DFT results

[r2SCAN+rVV10] hydroxylated (0001) surface of α-Al2O3 with a bridging OH density of 15.3 nm⁻², surface O atom (bonded to H and 2 Al, and to Hf of the adsorbate; donating 2 H bonds to O; 0.1 Å above the adsorbate-free surface's top heavy atom) beside the adsorbed product of the step O-H* + HfI4 → O-HfI3* + HI, coverage 0.73 per nm² (remark: the product may have lower forms): bond length O-H = 0.98 Å, shortest bond length O-Al = 1.87 Å, longest bond length O-Al = 2.10 Å, bond length O-Hf (to the adsorbate) = 2.23 Å, shortest hydrogen-bond length from H to its acceptor (donated to O) = 1.99 Å
[r2SCAN+rVV10] α-cristobalite SiO2(101) surface with 4.9 single silanol groups per nm², O atom (in C12H29O4Zr; bonded to H, C and Zr; donating an H bond to O) of reacted Zr(OiPr)4 (turned into C12H29O4Zr (with H from the slab, on O)), coverage 0.61 per nm² (remark: other products may be lower): bond length O-H = 0.97 Å, bond length O-C = 1.46 Å, bond length O-Zr = 2.34 Å, hydrogen-bond length from H to its acceptor (donated to O) = 1.94 Å, height above the adsorbate-free surface's top heavy atom = 1.0 Å
[r2SCAN+rVV10] (001)-oriented anatase TiO2 after surface hydroxylation (4.7 × 10¹⁴ terminal OH groups/cm²), surface O atom (bonded to H and 2 Ti; 1.3 Å below the adsorbate-free surface's top heavy atom) beside intact adsorbed Si(nPr)Cl3, coverage 0.78 per nm² (remark: the real surface's full reconstruction is left out): bond length O-H = 0.97 Å, shortest bond length O-Ti = 1.91 Å, longest bond length O-Ti = 2.15 Å
[r2SCAN+rVV10] Ge(100)-(2×1), with one OH and one H on each dimer, and every OH on the same side of the row, surface O atom (bonded to H and Ge, and to Mg of the adsorbate; 0.1 Å below the adsorbate-free surface's top heavy atom) beside the adsorbed product of the step O-H* + MgCp2 → O-Mg(C5H5)* + CpH, coverage 0.78 per nm² (remark: the product may have lower forms): bond length O-H = 0.96 Å, bond length O-Ge = 1.88 Å, bond length O-Mg (to the adsorbate) = 2.04 Å